DFT results

* FeV2Zn5 (space group C222): r2SCAN meta-GGA (remark: without LO-TO splitting) top optical phonon 277 cm-1
* Ti2ZrRh (space group P4/mmm): DFT (PBEsol) elastic constant C13 103.6 GPa, elastic constant C33 180.6 GPa, elastic constant C44 76.75 GPa, Poisson's ratio (Hill average) 0.346, longitudinal speed of sound in a polycrystal 5.287 km/s, transverse speed of sound in a polycrystal 2.565 km/s
* NbPt2Ru (space group P4/mmm): PET-MAD-S 1.6 (machine-learned potential) elastic constant C44 167.8 GPa, Poisson's ratio (Hill average) 0.238, longitudinal speed of sound in a polycrystal 5.201 km/s, transverse speed of sound in a polycrystal 3.050 km/s, elastic Debye temperature 407.1 K
* Cd4ZnTe5 (space group R3m): MACE-MPA-0+D3(BJ) (machine-learned potential) lowest optical phonon at the zone centre (negative if imaginary) 17.90 cm⁻¹
* Ti4NiPd (space group Cmmm): r2SCAN meta-GGA (remark: without LO-TO splitting) top optical phonon 322 cm-1
* WIr7 (space group Fm-3m): r2SCAN meta-GGA phonon-limited resistivity at 300 K 7.3 μΩ cm
* C4SiTaTi6 (space group P-6m2): DFT-LDA energy of formation -0.79 eV/atom
* ZrNbAs (space group I4/mmm), -0.8% biaxial strain in the (001) plane: HSE06 hybrid DFT lowest optical phonon at the zone centre (negative if imaginary) 118.9 cm⁻¹
* ordered Mg0.8Zn0.2Te (space group R3m): HSE06 hybrid DFT lowest optical phonon at the zone centre (negative if imaginary) 26.02 cm⁻¹
* C3Ta2TiW (space group R3m): r2SCAN meta-GGA phonon-limited resistivity at 300 K 88.6 μΩ cm
* Al2LaMgZn2 (space group P-3m1): r2SCAN meta-GGA volume 20.4 Å³/atom
* As2Na4Zn (space group R-3m): DFT (PBEsol) hole mass (harmonic mean over directions) 0.663 m_e, shear modulus (Hill average) 10.80 GPa, Young's modulus (Hill average) 27.95 GPa, elastic constant C11 44.85 GPa, elastic constant C12 10.82 GPa